Calculated properties

Q: What does rev-vdW-DF2 give for InAuCuBi [P3m1] (remark: doubtful: it includes the strain energy of another functional's geometry)?
A: The ΔE<sub>f</sub> is -0.02 eV per atom.

Q: What does r²SCAN+D3(BJ)-ATM give for a Lu<sub>2</sub>TiO<sub>5</sub>(001) slab [Cmcm] (15.4 Å slab)?
A: The IP is 4.53 eV.

Q: What does DFT-HSE06 give for a CoCu<sub>2</sub>(001) slab [P2/m] (18.5 Å slab)?
A: The density of states within about 0.2 eV of the Fermi energy is 0.256 states/eV per atom, the spin polarization ratio near the Fermi energy is -11.69 % and the maximum local spin moment is 2.221 μ_B.

Q: What does HSEsol give for a MnFeS<sub>3</sub>(010) slab [P2<sub>1</sub>/m] (8.1 Å slab)?
A: The magnetization M is 1.00 μB/atom.